## ZnS (Cm), I substituting for S (site 4 of 5), 1 in 15
PBEsol results
remark: doubtful: it includes the strain energy of another functional's geometry
ΔE$_{sub}$: 2.58 eV

## silver (No. 166), (11$\bar{2}$0) face, 7.1 Å film
r²SCAN results
workfunction: 4.18 eV
lab value: Ag (fcc, Fm-3m): work function 4.26 eV

## Ga2AlAs3 (Imm2), (100) surface, 6.0 Å film
PBE results
conduction band minimum below the vacuum level: 4.81 eV

## SnBiSbTe4 (R3m), sheet, 2 layers
HSE06 results
remark: doubtful
E$_{vac}$ − E$_{VBM}$: 5.03 eV